formula  case  theory  remark  result
a-InGaZnO$_4$ obtained at a quenching rate of 3 K ps⁻¹  In atom (bonded to 6 O; 3.16 Å from the defect) at interstitial H (charge +1; as a hydroxyl; nearest metals Zn at 2.3 Å, Ga at 2.4 Å, Zn at 2.4 Å, In at 2.6 Å and Zn at 2.7 Å)  r2SCAN  such values missed their lab check, which had only other elements; a learned potential made the glass  quadrupole coupling C_Q of ¹¹⁵In 228 MHz; field-gradient asymmetry η 0.88
insertion MoOCl$_4$(g) + SiF$_2$(g) → MoO(SiClF$_2$)Cl$_3$(g)  -  collision theory for hard spheres 5 Å across  not checked against measurements; no saddle was found, and the real rate may be far lower; may be far slower at low pressure  log10 of an upper bound on the rate constant in cm³ molecule⁻¹ s⁻¹ (100 °C, high-pressure limit) -9.5; log10 of an upper bound on the rate constant in cm³ molecule⁻¹ s⁻¹ (200 °C, high-pressure limit) -9.5; log10 of an upper bound on the rate constant in cm³ molecule⁻¹ s⁻¹ (300 °C, high-pressure limit) -9.4; log10 of an upper bound on the rate constant in cm³ molecule⁻¹ s⁻¹ (400 °C, high-pressure limit) -9.4